compound  space group  system  method  remark  surface energy γ [J/m2]
CaZr4Zn5  P4/mmm  (110) surface, 9.5 Å film  MS-B86bl  doubtful: it includes the strain energy of another functional's geometry  1.36
MnNiSn  P6_3/mmc  (11-20)-oriented surface, 8.6 Å film  MACE-MPA-0 (machine-learned potential)  -  1.12
GaAl3P3As  P3m1  (11-20) surface, 9.7 Å film  DFT-LDA  doubtful: it includes the strain energy of another functional's geometry  0.90
CoFeNi2  P-3m1  (11-20)-oriented surface, 7.4 Å film  hybrid DFT (HSE06)  doubtful: it includes the strain energy of another functional's geometry  1.44
Lu2O2Se (lutetium oxyselenide)  P-3m1  (11-20)-oriented surface, 7.4 Å film  DFT-LDA  doubtful: it includes the strain energy of another functional's geometry  1.32
NbRu2Fe  P4/mmm  (110) surface, 6.6 Å film  DFT-LDA  doubtful: it includes the strain energy of another functional's geometry  2.60
FeCo5  P4/mmm  (110) surface, 3.5 Å film  DFT (r2SCAN)  doubtful: it includes the strain energy of another functional's geometry  2.44
Al3Pt2Rh  P4/mmm  (110)-oriented surface, 6.2 Å film  r²SCAN+SOC  -  1.63
Ba6PdSr2  Fm-3m  (111)-oriented surface, 7.2 Å film  r²SCAN+SOC  -  0.27
LaZn2GaGe  Imm2  (100) surface, 8.5 Å film  DFT (PBEsol)  -  1.07
beta-strontium carbodiimide  R-3m  (11-20)-oriented surface, 3.9 Å film  hybrid DFT (HSE06)  -  0.49
CaPd4Sn2  I4/mcm  (101)-oriented surface, 8.7 Å film  DFT (r2SCAN)  -  1.17